DFT results

triclinic CuAlCOCl4 (P-1, #2)
functional: r²SCAN+D3(BJ)
formation energy: -1.3 eV/atom

monoclinic MgBePN3 (Cm, #8)
functional: DFT (PBEsol)
formation energy: -1.0 eV/atom

orthorhombic TaWTi (Amm2, #38)
functional: SevenNet-0 (machine-learned potential)
formation energy: -0.2 eV/atom

rhombohedral La2SbSe (R-3m, #166)
functional: r2SCAN meta-GGA
volume: 32 Å³/atom

tetragonal La3AuGa2 (P4/mmm, #123)
functional: HISS
volume: 27 Å³/atom

delafossite CuAlO2 (R-3m, #166)
functional: MACE-MPA-0 (machine-learned potential)
formation energy: -2.2 eV/atom

cubic BaF2, started as C2/m
functional: DFT-LDA
energy relative to the fluorite structure: 0.000 meV/atom

NaIn3P2Te2 (P-4m2), -1% biaxial strain in the (001) plane
functional: HSE06 hybrid DFT
remark: without LO-TO splitting
highest zone-center phonon frequency: 320 cm-1

rhombohedral SrLaAsS (R3m, #160)
functional: DFT (PBEsol)
lowest optical phonon at the zone centre (negative if imaginary): 98.30 cm⁻¹

rhombohedral YAl2Ga2N5 (R3m, #160)
functional: r2SCAN meta-GGA
mean electron effective mass: 0.26 m_e

monoclinic Lu10PN (P2/m, #10)
functional: r2SCAN meta-GGA
density of states within about 0.4 eV of the Fermi level: 1.008 states/eV per atom
shear modulus (Hill average): 29.45 GPa
Young's modulus (Hill average): 74.83 GPa
Poisson's ratio (Hill average): 0.271
longitudinal speed of sound in a polycrystal: 3.121 km/s
transverse speed of sound in a polycrystal: 1.751 km/s

monoclinic Sr2AlGa3S4Se4 (Pm, #6)
functional: PET-OMat-S (machine-learned potential)
shear modulus (Hill average): 18.97 GPa
Young's modulus (Hill average): 47.41 GPa
highest zone-centre vibration of the computed cell: 429.6 cm⁻¹
energy of mixing from SrGa2S2Se2 and SrAl2S2Se2 in the Cccm structure: 0.464 meV/atom
Poisson's ratio (Hill average): 0.250
longitudinal speed of sound in a polycrystal: 3.830 km/s

orthorhombic Hf4C3N (Cmmm, #65)
functional: DFT (PBEsol)
bulk modulus: 258 GPa

hexagonal ZrAl2 (P6/mmm, #191), -1.5% uniaxial strain along [1-100]
functional: SCAN
volume: 18 Å³/atom

YHfPt4Si2 (P-6m2)
functional: DFT-LDA
volume: 17 Å³/atom

orthorhombic TiHfSi2 (Pmc2_1, #26)
functional: optB86b-vdW
remark: doubtful: it includes the strain energy of another functional's geometry
formation energy: -0.8 eV/atom